First-principles data

Crystal & Case & Theory & Remark & S binding energy at fixed charge state q = +1 (free-atom reference, positive = bound) [eV] & S binding energy at fixed charge state q = 0 (free-atom reference, positive = bound) [eV] & S binding energy at fixed charge state q = -1 (free-atom reference, positive = bound) [eV] & E_bind (isolated S atom reference, E_F = E_VBM(Si), > 0 if bound) [eV] & BE relative to gas-phase atomic S (E_F = (E_C + E_V)/2 of Si, positive = favorable binding) [eV] & E_b vs. free S atom (E_F = E_C of Si, positive if bound) [eV] \\
\hline
SiO2 on Si(001) (model 3) & Si dangling bond (backed by three Si, a centre of the Pb family) with added S near the interface, 0.9 Å into the Si from interface 1 & HSE06 & one site in one model; the site was built around H, so may be tight; a lower structure may be missing; the passivant also bonds to other atoms; its rebonding leaves an atom further out short of a bond; not checked against measurements & 4.24 & 3.98 & 3.68 & 4.23 & 3.98 & 3.70 \\